Computed values

With r2SCANh, we obtain for CsK2AsO4 in I-42m a calculated lowest direct bandgap of 5.005 eV.
Calculations on NiZnCl6 in R-3 with HSE06 hybrid DFT yield a calculated lowest direct bandgap of 1.518 eV.
With HSE06 hybrid DFT, we obtain for CaMg2As2O8 in R-3 a calculated lowest direct bandgap of 5.509 eV.
With M06-SX, we obtain for Y3BiO6 in R-3 a calculated lowest direct bandgap of 4.098 eV.
Calculations on CaZn2O3 in P3m1 (at 12 GPa) with HSE06@PBE yield a calculated lowest direct bandgap of 3.180 eV.
Calculations on Zn2OSe in P4/nmm with DFT-LDA yield a calculated lowest direct bandgap of 1.018 eV.
With HSE06 hybrid DFT, we obtain for MgZnS2 in Pmc21 (-2.4% uniaxial strain along [010]) a calculated lowest direct bandgap of 3.779 eV, a directionally averaged hole effective mass (harmonic mean) of 0.656 m₀, an energy relative to the unstrained structure of 2.908 meV/atom and a σ (uniaxial, tension positive) of -1.713 GPa.
Calculations on C10H8I2N2Pt in C2/c (at 6 GPa) with HSE03 yield a calculated lowest direct bandgap of 1.939 eV.